DFT results

We ran rMS-RPBEl on Ru2YGeSi (I4mm, tetragonal) and found that its computed VBM–CBM gap is 0.00 eV.

We ran PET-OMAD-S (machine-learned potential) on Al2GaPSb2 (P3m1, trigonal) (+1.2% biaxial strain in the (0001) plane) and found that its E_strained − E_unstrained is 2.626 meV/atom and its mean in-plane stress (negative in compression) is 1.324 GPa.

We ran PET-OMat-S (machine-learned potential) on In5PAsSb3 (R3m, rhombohedral) and found that its K0 is 42 GPa.

We ran MS1 on Li2CdSiSe3Te (Cm) and found that its formation energy is -0.79 eV per atom.

When the rubidium hydride RbH (P63/mmc, hexagonal) is calculated with r2SCAN, the a is 4.122 Å, the cell parameter along the c axis is 7.224 Å, the theoretical density is 2.702 g/cc, the mean nearest-neighbour distance is 2.988 Å and the average distance between Rb and its 6 nearest neighbours is 2.988 Å. As measured, RbH (cubic, Fm-3m) has a density of 2.6 g/cm³ (298 K).

We ran PBEsol on AlHf2N MAX phase and found that its lowest optical phonon frequency at Γ (imaginary shown as negative) is 58.62 cm-1, its phonon-induced electrical resistivity parallel to the basal plane at room temperature is 16.68 μΩ·cm, its ρph(300 K) along c is 21.42 μΩ·cm, its electron-phonon coupling constant λ is 0.300 and its conduction-electron mean free path at room temperature is 9.080 nm.

We ran rev-vdW-DF2 on SnB2TiO6 (R-3, rhombohedral) (remark: doubtful: it includes the strain energy of another functional's geometry) and found that its formation energy is -2.52 eV per atom.

We ran B3PW91 on InGaAl2N4 (Pmm2) and found that its computed direct gap Eg,dir is 3.362 eV.